Crystal & Symmetry & System & Method & Remark & Result \\
\hline
solid Eu(C2H12B2N)3(thf) (C2H12B2N has SMILES [BH3-][N+]([BH3-])(C)C) & - & molecular crystal, space group Pca21, 8 formula units per primitive cell, an ordered model of a disordered crystal & r2SCAN-D4//rev-vdW-DF2 & the same calculation in rev-vdW-DF2 missed its lab check on differences between like compounds & static sublimation energy (no vibrations) 115.8 kJ/mol; sublimation enthalpy at 298 K (estimated as the static energy minus 2RT) 110.9 kJ/mol; D4 dispersion part of the static sublimation energy 78.8 kJ/mol \\
ScF3(100) at its sixfold site & - & ligand transfer F* + Al(CH3)3 → CH3* + AlF(CH3)2, which hands CH3 to a top Sc atom (originally bonded to 6 F), 1.62 nm² cell & HSE06-D3(BJ)//r2SCAN+rVV10 & not checked against measurements & adsorption energy before reaction (negative if bound) -1.80 eV; reaction energy (from the separated reactants to the separated products) 0.50 eV; reaction energy (from the separated reactants to the adsorbed products, before desorption) -1.85 eV; desorption energy of the gaseous product 2.36 eV \\
zinc-blende SiGe & F-43m & Mn on Si's site, an ordered alloy, charge -1, spin 2, about Cs symmetry, nucleus: Ge with 3 Si at 2.37 to 2.39 Å and 1 Mn at 2.52 Å, 2.52 Å from the atom with the most spin & PBEsol on HSE06 geometries & may be spin-contaminated & net spin on the atom (in its Voronoi cell) -0.080 electrons \\
non-crystalline In-Ga oxide of metal composition In:Ga = 1:2 & - & Ga atom (bonded to 4 O; 3.63 Å from the defect) at an O vacancy holding one H (charge -1; as H on metal; the missing O was bonded to 2 Ga; nearest metals Ga at 1.4 Å, Ga at 1.7 Å, Ga at 2.6 Å, In at 2.9 Å and In at 3.5 Å) & LAK on r2SCAN geometries & such values missed their lab check; a learned potential made the glass; metals trap two of the electrons, and in HSE06 such forms are almost never as stable as charge +1 & quadrupole coupling C_Q of ⁷¹Ga 20.5 MHz \\
a-Ga$_2$O$_3$ & - & Ga atom (bonded to 5 O; 2.94 Å from the defect) at an O vacancy with one H 2.3 Å away (charge -1; as H on metal; the missing O was bonded to 3 Ga; the metals nearest to the vacant site are Ga at 1.0 Å, Ga at 1.7 Å, Ga at 3.0 Å, Ga at 3.5 Å and Ga at 3.6 Å) & r²SCAN & such values missed their lab check; a learned potential made the glass; metals trap two of the electrons; includes a lasting rearrangement of the glass & quadrupole coupling C_Q of ⁷¹Ga -8.3 MHz; field-gradient asymmetry η 0.63 \\
short-circuited Ru(0001)/ZrO$_2$(111)/Ru(0001) capacitor with a polar Pca2_1 film & - & 6 cation planes thick, hcp Ru strained to fit the film, abrupt single-domain model, polarization counted from cubic fluorite, polarized from bottom to top, with one O vacancy just above cation plane 5 from the bottom (by its place in the cubic fluorite), on a site that is fourfold in the bulk, one per 46 Å², neutral cell & r2SCAN+rVV10 & not checked against measurements & vacancy formation energy (relative to O2 at 0 K, uncorrected) 5.97 eV; number of electrons that the defect gives the bottom electrode's own atoms (Bader) 0.12; number of electrons that the defect gives the top electrode's own atoms (Bader) 0.41 \\
bond-breaking step CH$_3$CH$_2$I* → C$_2$H$_5$* + I* on iodine-precovered ruthenium (0001), 4.9 I nm⁻² & - & lateral cell area: 1.02 nm² & r2SCAN+rVV10//rev-vdW-DF2 & the same calculation in rev-vdW-DF2 missed its lab check on clean surfaces' barriers; further bonds break past the saddle & activation barrier from the adsorbed reactant 0.33 eV; reverse activation barrier from the separately adsorbed products 0.98 eV; energy of the transition state less that on the clean surface, both relative to the gas 0.96 eV \\
CH$_3$CH(CH$_3$)NH$_2$_ads → CH$_3$CH(CH$_2$)NH$_2$_ads + H_ads on aluminum-terminated NiAl(100) & - & - & r2SCAN+rVV10//rev-vdW-DF2 & the same calculation in rev-vdW-DF2 missed its lab check & activation barrier from the adsorbed reactant 1.00 eV; energy of the transition state relative to the gas-phase reactant -0.62 eV \\
SiH$_3$ adsorbed on the silicon-terminated (112) face of tetragonal WSi$_2$ already covered with 8.0 chlorine atoms per square nanometer & - & lateral cell area: 1.24 nm² & rev-vdW-DF2 & the surface itself rearranges; the layer has a lower arrangement that the search missed; may include a further rebuilding of the surface & shortest bond from adsorbate Si to surface Si 2.52 Å; shortest bond from adsorbate Si to surface W 2.59 Å; shortest bond from adsorbate H to surface Si 1.75 Å; longest Si-H bond length within the adsorbate 1.64 Å \\
8-formula-unit perovskite BaTiO$_3$ supercell with 4 K for Ba and 4 Nb for Ti & - & one SQS, stress-free, space group Cc & r2SCAN+rVV10 & not checked against measurements & mean bond length of Ba 2.821 Å; shortest bond of Ba 2.740 Å; effective coordination number of Ba 11.9; largest displacement of Ba from its ideal site 0.09 Å; mean bond length of K 2.842 Å; shortest bond of K 2.744 Å \\
gas-phase conversion of NiCl$_2$ to Ni(SiCl$_3$)Cl via silylation by Si$_2$Cl$_6$ with release of SiCl$_4$ & - & - & ωB97M-V//ωB97X-D3(BJ) & not checked against measurements; spin-contaminated & activation enthalpy at 298 K (from separated reactants, singlet path) 89.5 kJ/mol \\
reactant adduct in the vapor-phase protolysis step Ru(NH$_2$)F$_4$ + NH$_3$ → Ru(NH$_2$)$_2$F$_3$ + HF & - & doublet spin state & ωB97X-D3(BJ) & - & H-F distance (bond that the reaction forms) 2.45 Å; H-F Mayer bond order (bond that the reaction forms) 0.00 \\
hydroxylated m-ZrO$_2$(001) surface at a bridging OH coverage of 7.5 nm⁻² & - & band of the O-H stretch of weakly hydrogen-bonded OH bonded to two Zr (2 modes per cell) at the reacting site after the step O-H* + HfCl4 → O-HfCl3* + HCl, A$_{cell}$ = 1.1 nm² & PBEsol & not checked against measurements; the product may have lower forms & infrared intensity (per cell, field normal to the surface) 81 km/mol \\
the reaction Ir(cod)(Cp)* → Ir(Cp)* + cod* on Ir(211) precovered with 7.7 NH per nm² & - & 1.82 nm² cell, cod: 1,5-cyclooctadiene & RPBE//rev-vdW-DF2 & DFT didn't follow the whole path & energy of the transition state relative to the gas-phase reactant 2.69 eV \\
wurtzite AlN & P6$_3$mc & $\mathrm{Ge_{Al}}$-$\mathrm{Zr_{Al}}$, lowest formation energy configuration for each q & r²SCAN & the pair may not be bound; its two charges lie on unlike sites or axes; not checked against measurements & transition level above valence band (+2/0) 3.28 eV; pressure coefficient of the transition level's height above the valence band (+2/0) 17 meV/GPa; pressure coefficient of the transition level's depth below the conduction band (+2/0) 25 meV/GPa \\
Pca2₁ ZrO$_2$ with Si on 3.12% and Ti on 3.12% of the cation sites & - & zero stress, one Zr$_{30}$SiTiO$_{64}$ special quasirandom structure (SQS) & LDA & not checked against measurements; the polar phase is strongly distorted & mean optical permittivity 5.48 \\
otherwise H-covered Si(110) & - & band of the rock of PH2 bonded to Ge (one mode per cell) at the reacting site after the step PH3(g) → PH2* + H* (at two bonded surface atoms (bare Ge and bare Ge)), 1.3 nm² cell & PBEsol & not checked against measurements; the product may have lower forms; rough, from few k-points & infrared intensity (per cell, summed over both in-plane directions) 68 km/mol \\
Hf$_{0.5}$Zr$_{0.5}$O$_2$ + 3.12 at.% Be (cation basis), orthorhombic Pbca, antipolar, with 1.56% of O sites empty to balance the dopant charge & - & epitaxial constraint: polar phase (001), biaxial strain +2%, orientation of lowest energy for this phase, 1 SQS, Zr$_{16}$Hf$_{15}$BeO$_{63}$ & r²SCAN & not checked against measurements & energy relative to the polar Pca21 film -15.5 meV per formula unit \\
m-HfO$_2$ & - & $\mathrm{Nb_{Hf}}$-$\mathrm{Si_{Hf}}$, charge -2, spin 1/2, about C1 symmetry, nucleus: O with 3 Hf at 2.07 to 2.13 Å, 3.94 Å from the atom with the most spin & PBEsol on HSE06 geometries & may be spin-contaminated & isotropic ¹⁷O hyperfine coupling a 36.6 MHz; axial ¹⁷O hyperfine coupling b (A∥ = a + 2b) 4.00 MHz; quadrupole coupling eQVzz/h of ¹⁷O 0.77 MHz; net spin on the atom (in its Voronoi cell) -0.045 electrons \\
single tantalum adatom at an A-type step, with its square microfacet, on Ni(111) & - & - & RPBE & the same calculation in r2SCAN+rVV10 missed its lab check on barriers; the adatom is metastable, as it's lower once it enters or rearranges the surface & hopping barrier on the upper terrace 0.089 eV; hopping barrier along the step's foot 0.432 eV; barrier for descending the step by a hop, from its upper edge 1.375 eV; Ehrlich-Schwoebel barrier by a hop (descent saddle less terrace saddle) 1.327 eV; barrier for descending the step by exchange, from its upper edge 0.009 eV; Ehrlich-Schwoebel barrier by exchange (descent saddle less terrace saddle) -0.040 eV \\
non-crystalline Ga-Zn oxide of metal composition Ga:Zn = 2:1 & - & O atom (bonded to 1 Ga and 2 Zn; 3.78 Å from the defect) at interstitial H (charge +1; as a hydroxyl; nearest metals Zn at 2.4 Å, Ga at 2.5 Å, Ga at 2.8 Å, Ga at 2.8 Å and Ga at 2.9 Å) & r²SCAN & not checked against measurements; a learned potential made the glass; includes a lasting rearrangement of the glass; without the cell's charged background, about 0.2 eV higher per unit of positive charge; with the core hole its sign may differ & initial-state O 1s binding-energy shift (relative to its element's mean in the defect-free film) -0.82 eV; initial-state O 1s binding-energy shift (relative to the same atom without the defect) 0.06 eV \\
[Co(CH$_2$N$_5$)$_2$(H$_2$O)$_4$](aq) ⇌ [Co(CH$_2$N$_5$)$_2$(OH)(H$_2$O)]⁻(aq) + 2 H$_2$O + H⁺(aq) & - & ligand, in any protonation state: 5-aminotetrazolate & ωB97M-V/C-PCM//B3LYP-D4 with no outer waters and a literature proton hydration energy & the same calculation in ωB97M-V/SMD missed its lab check & pKa at 25 °C 9.0 \\
cubic TeZn & - & point defect $\mathrm{v_{Te}}$, net magnetization 1 μB (q = +1), 0 μB (q = 0) & DD-r2SCAN & one charge is never the lowest (negative U) & transition level above valence band (+1/0) 0.70 eV; transition level below conduction band (+1/0) 1.79 eV \\
missing O atom near the Si(001) interface with nitrided SiO$_2$ & - & Si side of interface 1, 0.9 Å in, site bound to 2 Si & HSE06 & one site in one model; this method missed its lab check & isotropic Si-29 hyperfine coupling of the atom with the most spin (charge state -1) -315.4 MHz \\
second intermediate in Si–O bond cleavage of SiF$_3$-OSiH$_3$ (SiO$_2$ cluster model) by H$_3$PO$_4$ in water & - & 4 further explicit waters, etchant at 1 mol/L, associative path; at this point: adduct & ωB97M-V/SMD//B3LYP-D4 & - & Si-O Wiberg bond order (bond to the leaving group) 0.55; intrinsic atomic orbital charge on the central Si 1.95 e; intrinsic atomic orbital charge on the leaving O -1.00 e \\
silicon nitride wet-etch step in which water, aided by H$_3$PO$_4$, cleaves the Si–N bond of Si(NH$_2$)$_2$-NH in the ring cluster model Si(NH$_2$)$_2$NH(SiH$_2$NH)$_3$ in aqueous solution & - & microsolvated by 3 extra waters, 1 mol/L etchant, associative route & r2SCAN-D4/SMD//B3LYP-D4 & this method missed its lab check & Gibbs energy of the third intermediate relative to the separated reactants (adduct, 25 °C) -24.0 kJ/mol; Gibbs energy of the fourth intermediate relative to the separated reactants (adduct, 25 °C) -33.4 kJ/mol; Gibbs energy of the fifth transition state relative to the separated reactants (Si-O breaks, 25 °C) -1.5 kJ/mol; Gibbs energy of the fifth intermediate relative to the separated reactants (adduct, 25 °C) -62.2 kJ/mol; Gibbs energy of the sixth transition state relative to the separated reactants (H transfer, 25 °C) -39.3 kJ/mol; Gibbs energy of the sixth intermediate relative to the separated reactants (adduct, 25 °C) -41.4 kJ/mol \\
non-crystalline In-Ga oxide of metal composition In:Ga = 2:1 & - & Ga atom (neighbours O at 1.80, 1.88 and 1.90 Å; H at 1.73 Å; nearest metal In at 3.21 Å; 1.73 Å from the defect) at an O vacancy holding one H (charge +1; as H on metal; the missing O was bonded to 2 In and 1 Ga; nearest metals Ga at 1.9 Å, In at 2.1 Å, In at 2.2 Å, In at 3.4 Å and In at 3.6 Å) & r²SCAN & such values missed their lab check; a learned potential made the glass & quadrupole coupling C_Q of ⁷¹Ga -22.4 MHz; field-gradient asymmetry η 0.72 \\
amorphous mixed oxide of indium, gallium and zinc in the atomic proportions 2:3:1 & - & O atom (bonded to 4 Ga; 2.67 Å from the defect) at an O vacancy holding one H (charge +1; as H on metal; the missing O was bonded to 1 In, 2 Ga and 1 Zn; nearest metals Ga at 2.0 Å, Zn at 2.1 Å, In at 2.3 Å, Ga at 2.4 Å and Ga at 3.4 Å) & r²SCAN & such values missed their lab check; a learned potential made the glass; includes a lasting rearrangement of the glass & quadrupole coupling C_Q of ¹⁷O 4.78 MHz; field-gradient asymmetry η 0.48 \\
zinc-blende AsGa & F$\bar{4}$3m & $\mathrm{Si_{Ga}}$-$\mathrm{Zn_{Ga}}$, lowest formation energy configuration for each q & HSE06 & - & change in formation energy at a hydrostatic volume change of -1.5% (charge 0) -30 meV; change in formation energy at a hydrostatic volume change of +1.5% (charge 0) 28 meV; change in formation energy at -2% biaxial strain in the (001) plane in the most favourable orientation (charge 0) -52 meV; change in formation energy at +2% biaxial strain in the (001) plane in the most favourable orientation (charge 0) 34 meV; change in formation energy at -1% strain under uniaxial stress along [110] in the most favourable orientation (charge 0) -12 meV; change in formation energy at +1% strain under uniaxial stress along [110] in the most favourable orientation (charge 0) 8 meV \\
fluorinated m-HfO$_2$($\bar{1}$11) with 18.3 F/nm² & - & reaction Hf* + 4 F* + 3 CH3SH(g) → Hf vacancy + HfF(SCH3)3(g) + 3 HF(g) at a top Hf atom (originally bonded to 6 F; already out on the surface, 6.3 Å from its lattice site), rebuilt surface geometry, in-plane cell area 1.31 nm² & HSE06-D3(BJ)//r2SCAN+rVV10 & r2SCAN+rVV10 missed its lab check on which materials etch; the surface has many rebuilt forms, and lower ones may exist; the surface is metastable, as it has a lower form & overall reaction energy per atom removed 4.93 eV \\
amorphous SiO$_2$ slab bearing 4.1 OH per square nanometer of surface & - & band of the bend of CH bonded to two C and Ru (mixed with the C-C stretch of CH bonded to two C and Ru; the highest in wavenumber of 4 such; 2 modes per cell) at the reacting site before the step O-H* + O-Ru(C5H5)* → (O)2Ru* + CpH (earlier: RuCp2 binds at O-H and loses Cp as CpH), A$_{cell}$ = 1.5 nm² & rev-vdW-DF2 & not checked against measurements; one small patch, and a learned potential made the glass & infrared intensity (per cell, field normal to the surface) 1.1 km/mol \\
O diffusion along the Σ13 (320)[001] symmetric tilt grain boundary in fcc Cu & - & - & PBEsol & the same calculation in r2SCAN missed its lab check & segregation energy from its most stable site in bulk Cu (negative if bound) -1.16 eV \\